Computed values

NbN (niobium nitride) (I4<sub>1</sub>md), biaxially strained by -1.2% in the (001) plane by DFT (PBEsol) (remark: doubtful: the gap is so narrow that the bands may be crossed or inverted) → calculated smallest direct gap 0.754 eV